Calculated properties

| crystal | symmetry | case | functional | remark | result |
|---|---|---|---|---|---|
| RaS2 | C2/c | (010) surface, 4.8 Å film | GGA-PBEsol | - | mean nearest-neighbour distance 2.436 Å; distance between the top and bottom atomic planes of the slab 2.803 Å; separation of the closest pair of atoms 2.099 Å |
| tetragonal Zn5Au2Co (100) surface | No. 139 | film thickness 5.9 Å | r²SCAN | - | mean nearest-neighbour distance 2.533 Å; distance between the top and bottom atomic planes of the slab 4.514 Å; separation of the closest pair of atoms 2.382 Å |
| AlAu6MgBa2 | - | film with its surfaces parallel to the (11-20) planes, ≈10-Å-thick layer with the outermost Au substituted by Pt, indices in the ordered crystal's lattice basis | GGA-PBEsol | - | mean nearest-neighbour distance 2.630 Å; height difference Δz between the highest and lowest atoms 8.361 Å; nearest-neighbour separation between a substitutional atom and the host film 2.514 Å |
| K2ZrF6 | C2/c | (010) surface, 11.4 Å film | HSE | - | mean nearest-neighbour distance 2.212 Å; distance between the top and bottom atomic planes of the slab 9.867 Å; separation of the closest pair of atoms 2.043 Å |
| rhombohedral Li2KAs (11-20) surface | No. 166 | film thickness 11.0 Å | HSE | - | mean nearest-neighbour distance 2.665 Å; distance between the top and bottom atomic planes of the slab 8.934 Å; separation of the closest pair of atoms 2.362 Å |
| monoclinic GaZnAgSe3 (010) surface | No. 8 | film thickness 6.0 Å | HSE | - | mean nearest-neighbour distance 2.416 Å; distance between the top and bottom atomic planes of the slab 4.711 Å; separation of the closest pair of atoms 2.321 Å |
| trigonal ZrHf2C2N (11-20) surface | No. 156 | film thickness 4.9 Å | r²SCAN | - | mean nearest-neighbour distance 2.220 Å; distance between the top and bottom atomic planes of the slab 3.229 Å; separation of the closest pair of atoms 2.149 Å |
| tetragonal NbTa2O6 (100) surface | No. 136 | film thickness 9.9 Å | r²SCAN | - | mean nearest-neighbour distance 1.955 Å; distance between the top and bottom atomic planes of the slab 9.783 Å; separation of the closest pair of atoms 1.876 Å |
| LaPdAgSn2 | P4/nmm | (100) surface, 6.8 Å film | r²SCAN | - | mean nearest-neighbour distance 2.786 Å; distance between the top and bottom atomic planes of the slab 5.165 Å; separation of the closest pair of atoms 2.576 Å |
| orthorhombic Fe2Ti4As3 (010) surface | No. 38 | film thickness 16.6 Å | r²SCAN | doubtful | mean nearest-neighbour distance 2.497 Å; distance between the top and bottom atomic planes of the slab 15.85 Å; separation of the closest pair of atoms 2.379 Å |
| Al | R-3m | (0001) surface, 14.0 Å film | r²SCAN | - | mean nearest-neighbour distance 2.820 Å; distance between the top and bottom atomic planes of the slab 11.67 Å; separation of the closest pair of atoms 2.820 Å |
| HfNi2B2 | I4/mmm | (100) surface, 5.1 Å film | r²SCAN | - | mean nearest-neighbour distance 2.046 Å; distance between the top and bottom atomic planes of the slab 3.349 Å; separation of the closest pair of atoms 1.769 Å |
| V5Ru6Zn | Cmmm | (010) surface, 6.3 Å film | r²SCAN | - | mean nearest-neighbour distance 2.523 Å; distance between the top and bottom atomic planes of the slab 4.343 Å; separation of the closest pair of atoms 2.497 Å |
| monoclinic Bi2O2Se (001) surface | No. 15 | film thickness 8.6 Å | HSE | - | mean nearest-neighbour distance 2.214 Å; distance between the top and bottom atomic planes of the slab 7.391 Å; separation of the closest pair of atoms 2.061 Å |
| cubic NiBaSb (001) surface | No. 198 | film thickness 6.8 Å | r²SCAN | - | mean nearest-neighbour distance 2.592 Å; distance between the top and bottom atomic planes of the slab 5.081 Å; separation of the closest pair of atoms 2.399 Å |
| tetragonal Mn2B (100) surface | No. 140 | film thickness 10.0 Å | GGA-PBEsol | doubtful | mean nearest-neighbour distance 2.093 Å; distance between the top and bottom atomic planes of the slab 9.120 Å; separation of the closest pair of atoms 2.035 Å |
| FeC6Sn2N6 | P-3 | sheet, 1 layer | r2SCAN+D3(BJ) | - | mean nearest-neighbour distance 1.343 Å; height difference Δz between the highest and lowest atoms 5.981 Å; lattice parameter a 7.326 Å |
| orthorhombic Zn2MgSe2Te (100) surface | No. 44 | film thickness 6.2 Å | HSE | - | mean nearest-neighbour distance 2.473 Å; distance between the top and bottom atomic planes of the slab 4.769 Å; separation of the closest pair of atoms 2.401 Å |
| V3B2 | P4/mbm | (101) surface, 7.9 Å film | r²SCAN | - | mean nearest-neighbour distance 2.038 Å; distance between the top and bottom atomic planes of the slab 7.259 Å; separation of the closest pair of atoms 1.741 Å |
| monoclinic AgBaI3 (001) surface | No. 12 | film thickness 15.2 Å | HSE | - | mean nearest-neighbour distance 2.969 Å; distance between the top and bottom atomic planes of the slab 13.31 Å; separation of the closest pair of atoms 2.800 Å |
| monoclinic SnSSe | No. 15 | atomically thin sheet, 3-layer slab | HSE06+D3 | - | mean nearest-neighbour distance 2.598 Å; height difference Δz between the highest and lowest atoms 15.72 Å; average interlayer spacing 6.272 Å |
| Ba2Au | Fd-3m | (110) surface, 11.6 Å film | r²SCAN | - | mean nearest-neighbour distance 3.214 Å; distance between the top and bottom atomic planes of the slab 9.245 Å; separation of the closest pair of atoms 3.186 Å |
| Sc3Hf4Zr4 | Immm | (110) surface, 7.7 Å film | r²SCAN | - | mean nearest-neighbour distance 3.063 Å; distance between the top and bottom atomic planes of the slab 5.541 Å; separation of the closest pair of atoms 3.004 Å |
| orthorhombic ZnCdMgTe3 (010) surface | No. 44 | film thickness 6.7 Å | HSE | - | mean nearest-neighbour distance 2.707 Å; distance between the top and bottom atomic planes of the slab 4.891 Å; separation of the closest pair of atoms 2.622 Å |